Simulation summary

Cs8Ga27Sb19 in R3, rhombohedral; r2SCAN+rVV10; calculated density 5.73 g cm⁻³; energy relative to competing phases -60 meV atom⁻¹; cohesive energy per atom 2.98 eV atom⁻¹
LuHfN2 in P4/nmm, tetragonal, nonmagnetic calculation; DFT-r2SCAN; calculated density 12.87 g cm⁻³; cohesive energy per atom 7.06 eV atom⁻¹; density of states at the Fermi level 0.207 per eV per atom
Li4Au2InSn in P4/mmm, tetragonal; DFT-r2SCAN; calculated density 8.30 g cm⁻³; energy relative to competing phases 99 meV atom⁻¹; cohesive energy per atom 2.79 eV atom⁻¹; density of states at the Fermi level 0.28 per eV per atom
Ni2MnS3 in P63/mmc; DFT-r2SCAN; calculated density 4.96 g cm⁻³; energy relative to competing phases 30 meV atom⁻¹; cohesive energy per atom 4.23 eV atom⁻¹
MnSi3P5 in P1; DFT-r2SCAN; calculated density 3.44 g cm⁻³; energy relative to competing phases 106 meV atom⁻¹; cohesive energy per atom 3.96 eV atom⁻¹
Zr6CoSn2 in P-62m, hexagonal; DFT-r2SCAN; calculated density 7.27 g cm⁻³; energy relative to competing phases 0 meV atom⁻¹; cohesive energy per atom 5.49 eV atom⁻¹; density of states at the Fermi level 0.92 per eV per atom
β-CdP2; DFT-r2SCAN; calculated density 4.13 g cm⁻³; energy relative to competing phases -46 meV atom⁻¹; cohesive energy per atom 2.82 eV atom⁻¹ [observed: CdP2 (tetragonal): density 4.19 g/cm³]
Li3Zr3Rh3Sn2Si in Imm2, orthorhombic; r2SCAN+rVV10; calculated density 7.57 g cm⁻³; energy relative to competing phases 33 meV atom⁻¹; cohesive energy per atom 5.16 eV atom⁻¹
TiPtSi in F-43m, cubic; DFT-r2SCAN; calculated density 8.91 g cm⁻³; energy relative to competing phases 12 meV atom⁻¹; cohesive energy per atom 6.07 eV atom⁻¹
Rh2Ga9 in I4/m; DFT-r2SCAN; calculated density 7.27 g cm⁻³; energy relative to competing phases 94 meV atom⁻¹; cohesive energy per atom 3.56 eV atom⁻¹; density of states at the Fermi level 0.37 per eV per atom
VB4 in Pnnm; DFT-r2SCAN; calculated density 4.00 g cm⁻³; cohesive energy per atom 6.21 eV atom⁻¹; density of states at the Fermi level 0.31 per eV per atom
InSb2S4Cl in C2/m; r2SCAN+rVV10; calculated density 4.45 g cm⁻³; energy relative to competing phases -9 meV atom⁻¹; cohesive energy per atom 3.35 eV atom⁻¹